Computed values

1. rhombohedral LaFeO3 (R-3c, #167): DFT (PBEsol) total magnetic moment per atom 0.6 Bohr magnetons per atom; vs measured: LaFeO3 (orthorhombic perovskite, Pnma): saturation moment per atom 0.0088 μB (single crystal, in a saturating field, weak ferromagnetic moment of canted antiferromagnet, bulk)
2. LuScTi4Co6 (I4/mmm, #139): vdW-DF total magnetic moment per atom 0.3 Bohr magnetons per atom